formula	space group	functional	result
Ga3Ni4Mn	R-3m	r²SCAN	elastic stiffness constant C11 281 GPa; elastic stiffness constant C12 127 GPa; elastic stiffness constant C13 101 GPa; elastic stiffness constant C33 311 GPa; elastic stiffness constant C44 45.8 GPa; elastic stiffness constant C14 -40.6 GPa
Ir2Fe	Cmcm	r²SCAN	elastic stiffness constant C11 417 GPa; elastic stiffness constant C12 207 GPa; elastic stiffness constant C13 237 GPa; elastic stiffness constant C22 418 GPa; elastic stiffness constant C23 207 GPa; elastic stiffness constant C33 403 GPa
InPdLa2O6	P21/c	r²SCAN	elastic stiffness constant C46 1.4 GPa
GaInCoLa2	P4/mmm	r²SCAN	elastic stiffness constant C11 98.9 GPa; elastic stiffness constant C12 30.4 GPa; elastic stiffness constant C13 36.2 GPa; elastic stiffness constant C33 153 GPa; elastic stiffness constant C44 26.8 GPa; elastic stiffness constant C66 10.1 GPa